1. threefold vacancy in HfO2 at Δμ(O) = −2.1 eV: r2SCAN (Freysoldt) (remark: Fermi level 2 eV below the conduction edge) formation energy of the defect 3.77 eV